First-principles data

Formula  Symmetry  Case  Theory  Remark  Result  experiment
Co3PtGeSi3  R3  -  DFT (r2SCAN)  -  density of electronic states g(E) within roughly 0.2 eV on either side of the Fermi level 0.441 states/eV per atom  -
CaPtPb2O6  Cmmm, orthorhombic  at 2.5 GPa  DFT (r2SCAN)  doubtful  density of electronic states g(E) within roughly 0.2 eV on either side of the Fermi level 0.166 states/eV per atom  -
Mg2Pb3  R-3m, rhombohedral  -  hybrid DFT (HSE06)  -  density of electronic states g(E) within roughly 0.2 eV on either side of the Fermi level 0.429 states/eV per atom  -
Mn2P (dimanganese phosphide)  P4/nmm, tetragonal  on the lattice of Mn2As  hybrid DFT (HSE06)  -  density of electronic states g(E) within roughly 0.2 eV on either side of the Fermi level 0.179 states/eV per atom; spin polarization ratio near the Fermi energy -17.33 %; maximum site-projected spin moment 4.475 μ_B  unstrained Mn2P (hexagonal, P-62m): ordered moment 1.68 μB (for Mn, 4.2 K, Mn II site)
Ti2Cu3Ga  P4/mmm  on the lattice of Ti2Ru3Ga  DFT (PBEsol)  doubtful  density of electronic states g(E) within roughly 0.2 eV on either side of the Fermi level 0.795 states/eV per atom  -
Pd (palladium)  -  -0.8% uniaxial strain along [111]  DFT (PBEsol)  -  density of electronic states g(E) within roughly 0.2 eV on either side of the Fermi level 2.185 states/eV per atom; avg. Fermi velocity v_F 2.993 10⁵ m/s; polarization-averaged intraband plasma energy 7.537 eV; in-plane Drude plasma frequency 7.440 eV; Drude ħω_p (c-axis component) 7.728 eV; bulk resistivity × MFP, directional mean 3.998 10⁻¹⁶ Ω m²  unstrained Pd (Fm-3m): plasma energy 5.67 eV (from infrared Drude fit, optical), plasma energy 5.5 eV
NiB (nickel monoboride)  Cmcm, orthorhombic  -4.5% uniaxial strain along [010], other dimensions held  DFT (PBEsol)  -  density of electronic states g(E) within roughly 0.2 eV on either side of the Fermi level 0.286 states/eV per atom; avg. Fermi velocity v_F 4.498 10⁵ m/s; ΔE vs. the undeformed cell 29.32 meV/atom; applied uniaxial stress (σ > 0 for tension) -28.49 GPa  -
La2Ag3AuSi4  C222, orthorhombic  at 3 GPa  DFT (PBEsol)  -  density of electronic states g(E) within roughly 0.2 eV on either side of the Fermi level 0.244 states/eV per atom  -
VNb3C2N2  P3m1  -  WC  -  density of electronic states g(E) within roughly 0.2 eV on either side of the Fermi level 0.603 states/eV per atom  -
HfCuGe  P4/nmm, tetragonal  -  DFT-LDA  -  density of electronic states g(E) within roughly 0.2 eV on either side of the Fermi level 0.343 states/eV per atom  -
ZrTi2SSe5  P3m1, trigonal  -  DFT (r2SCAN)  -  density of electronic states g(E) within roughly 0.2 eV on either side of the Fermi level 0.135 states/eV per atom  -
Sc2S  P-3m1, trigonal  +2.4% uniaxial strain along [1-100]  SCAN  -  density of electronic states g(E) within roughly 0.2 eV on either side of the Fermi level 1.009 states/eV per atom; avg. Fermi velocity v_F 2.423 10⁵ m/s  -
YGaGe2  P4/mmm, tetragonal  -  r2SCAN+rVV10  -  density of electronic states g(E) within roughly 0.2 eV on either side of the Fermi level 0.343 states/eV per atom  -
rock salt tantalum carbide  Fm-3m, cubic  -1.5% uniaxial strain along [111]  DFT-LDA  -  density of electronic states g(E) within roughly 0.2 eV on either side of the Fermi level 0.304 states/eV per atom; avg. Fermi velocity v_F 9.613 10⁵ m/s; ΔE vs. the undeformed cell 3.311 meV/atom; applied uniaxial stress (σ > 0 for tension) -6.749 GPa  -
A15 Cr3Pt  Pm-3n  at 4.5 GPa  MS-B86bl  -  density of electronic states g(E) within roughly 0.2 eV on either side of the Fermi level 1.417 states/eV per atom  -
TiPtS3Se  P3m1  -1.6% biaxial strain in the (0001) plane  rVV10  -  density of electronic states g(E) within roughly 0.2 eV on either side of the Fermi level 0.241 states/eV per atom; ΔE vs. the undeformed cell 5.090 meV/atom; mean in-plane stress (negative in compression) -2.526 GPa  -